First-principles data

| Crystal | Case | Method | Result |
|---|---|---|---|
| reaction Rh(cod)(Cp)* + O* → Rh(cyclo[CH2CH2CHCHCH2CHCHCH])(Cp)* + OH* on Rh(211) | cod: 1,5-cyclooctadiene | rev-vdW-DF2 | dTS(C-H), breaking bond 1.40 angstrom; forming H-O bond distance at the TS 1.31 angstrom; magnitude of the imaginary vibrational wavenumber at the saddle point, slab kept rigid 1423 cm⁻¹; q_Bader(ads) at the TS -0.76 e; ZPE correction to the forward barrier -0.15 eV |
| dissociation of adsorbed HCHO into adsorbed HCO and H on Pt(111) | - | rev-vdW-DF2 | dTS(C-H), breaking bond 1.22 angstrom; magnitude of the imaginary vibrational wavenumber at the saddle point, slab kept rigid 88 cm⁻¹; q_Bader(ads) at the TS -0.23 e; ZPE correction to the forward barrier -0.11 eV |
| the reaction cyclo[C(CH2)CHCHCHCH]* + O* → cyclo[C(CH)CHCHCHCH]* + OH* on Ir(211) | - | rev-vdW-DF2 | dTS(C-H), breaking bond 1.67 angstrom; forming H-O bond distance at the TS 1.11 angstrom; magnitude of the imaginary vibrational wavenumber at the saddle point, slab kept rigid 666 cm⁻¹; q_Bader(ads) at the TS -0.84 e; ZPE correction to the forward barrier -0.18 eV |
| reaction Ru(EtCp)2* → Ru(cyclo[C(CH2CH2)CHCHCHCH])(EtCp)* + H* on Ru(10-11) | - | rev-vdW-DF2 | dTS(C-H), breaking bond 1.53 angstrom; magnitude of the imaginary vibrational wavenumber at the saddle point, slab kept rigid 866 cm⁻¹; q_Bader(ads) at the TS -0.34 e; ZPE correction to the forward barrier -0.17 eV |
| decomposition of chemisorbed or physisorbed CH₃NH₂ to surface-bound CH₂NH₂ and H on N/Ti-terminated TiN(100) | - | rev-vdW-DF2 | dTS(C-H), breaking bond 1.57 angstrom; magnitude of the imaginary vibrational wavenumber at the saddle point, slab kept rigid 539 cm⁻¹; q_Bader(ads) at the TS -0.10 e; ZPE correction to the forward barrier -0.15 eV |
| the reaction CHNH2* → CNH2* + H* on Mo(111) | - | rev-vdW-DF2 | dTS(C-H), breaking bond 1.38 angstrom; magnitude of the imaginary vibrational wavenumber at the saddle point, slab kept rigid 637 cm⁻¹; q_Bader(ads) at the TS -0.97 e; ZPE correction to the forward barrier -0.14 eV |
| decomposition of chemisorbed or physisorbed CH₃CH to surface-bound CH₂CH and H on Al/Sc-terminated Al₃Sc(111) | - | rev-vdW-DF2 | dTS(C-H), breaking bond 1.71 angstrom; magnitude of the imaginary vibrational wavenumber at the saddle point, slab kept rigid 953 cm⁻¹; q_Bader(ads) at the TS -1.73 e; ZPE correction to the forward barrier -0.19 eV |
| CH₃CH₂C* dissociation to CH₃CHC* + H* on Si-terminated IrSi(011) (cell axes ordered b < a < c) | - | rev-vdW-DF2 | dTS(C-H), breaking bond 1.45 angstrom; magnitude of the imaginary vibrational wavenumber at the saddle point, slab kept rigid 988 cm⁻¹; q_Bader(ads) at the TS -0.71 e; ZPE correction to the forward barrier -0.18 eV |